DFT results

SiO2/4H-SiC (polar faces), Si atom (bonded to 1 O at 1.64 Å, 2 C at 1.90 to 1.98 Å and 1 Si at 2.40 Å; 1.9 Å from the defect's centre; 0.6 Å into the 4H-SiC from the interface at the Si face (0001) of 4H-SiC) at a C vacancy (charge -2; 1.3 Å into the 4H-SiC from the interface at the Si face (0001) of 4H-SiC) in a stack by r2SCAN ΔSCF on HSE06 geometries (remark: atoms' shifts narrowly missed their lab check; one small model of the interface; the frozen core made Si's shifts 12% too large in test molecules) => defect-induced shift in the Si 2p binding energy of the same atom -1.99 eV
1.5% biaxially tensile-strained SiO2/Si(001) stack, Si atom (bonded to 3 Si at 2.35 to 2.52 Å; 2.1 Å from the defect's centre; 8.6 Å into the Si from the interface) at a Si vacancy (charge 0; 7.6 Å into the Si from the interface) in a stack by PBEsol ΔSCF on HSE06 geometries (remark: atoms' shifts narrowly missed their lab check; one small model of the interface; the frozen core made Si's shifts 12% too large in test molecules) => BE(Si 2p) − mean BE(Si 2p inside defect-free Si) 0.14 eV, Si 2p ΔBE (initial-state part, ref. mean BE inside the Si without the defect) 0.50 eV, final-state shift ΔE_FS(Si 2p) from the mean line inside defect-free Si -0.36 eV